Calculated properties

InGaZnO4 in a low-density amorphous state at 5.53 g/cm³, O atom (bonded to 3 In and 1 Zn; 2.67 Å from the defect) at an O vacancy with one H 2.6 Å away (charge -1; as H on metal; the missing O was bonded to 2 In and 1 Zn; the metals nearest to the vacant site are In at 1.5 Å, In at 1.9 Å, Zn at 3.3 Å, Zn at 3.4 Å and Zn at 3.5 Å); LAK on r2SCAN geometries (remark: such values missed their lab check; a learned potential made the glass; the structure isn't a minimum in HSE06; metals trap two of the electrons, and in HSE06 such forms are almost never as stable as charge +1); oxygen-17 quadrupolar coupling C_Q: 2.06 MHz
amorphous In-Ga-O with In:Ga = 2:1, O atom (bonded to 2 In and 1 Ga; 2.99 Å from the defect) at interstitial H (charge -1; as a hydroxyl; nearest metals Ga at 2.6 Å, In at 2.7 Å, In at 2.7 Å, In at 2.8 Å and Ga at 3.0 Å); LAK on r2SCAN geometries (remark: such values missed their lab check; a learned potential made the glass; it may ionize in a larger cell; metals trap two of the electrons, and in HSE06 such forms are almost never as stable as charge +1); oxygen-17 quadrupolar coupling C_Q: 2.96 MHz
amorphous In-Ga-Zn oxide (In:Ga:Zn = 3:1:1), O atom (bonded to 4 In; 2.95 Å from the defect) at interstitial H (charge +1; as a hydroxyl; nearest metals Zn at 2.3 Å, Zn at 2.5 Å, In at 2.6 Å, In at 2.8 Å and In at 2.8 Å); HSE06 on r2SCAN geometries (remark: such values missed their lab check; a learned potential made the glass; includes a lasting rearrangement of the glass); oxygen-17 quadrupolar coupling C_Q: 2.07 MHz
amorphous Ga-Zn oxide (Ga:Zn = 1:1), O atom (bonded to 1 Ga and 2 Zn at 1.84 to 1.95 Å), defect-free, quenched sample 5; r2SCAN with semicore states (remark: such values missed their lab check; a learned potential made the glass); oxygen-17 quadrupolar coupling C_Q: 5.34 MHz